Computed values

Calculations on the reaction Ge2H6(g) → GeH3* + GeH3* (dissociative adsorption; the two halves go to facing atoms of two dimer rows) at whichever two nearby dimer atoms give the lowest path (bare Si and bare Si) on clean Si(001)-2×1, calculated in a cell of four dimers (1.18 nm² cell) with r2SCAN+rVV10 (remark: a state with two lone dangling bonds may have a lower, spin-polarized form; its electronic state is in doubt) yield a change in zero-point energy from the separated reactants to the product of 0.05 eV.

Calculations on the etch step (*Ge)(*Si)SiCl2 → the surface without it + SiCl2(g) (SiCl2 leaving; once the site has reacted with 1 HCl) on Si<sub>0.5</sub>Ge<sub>0.5</sub>(100)-(2×1), with one Cl on each dimer atom (1.22 nm² cell) with r2SCAN+rVV10 (remark: includes the strain of a crowded layer; one random arrangement of the alloy) yield a ΔZPE for the step to the separated products of -0.09 eV.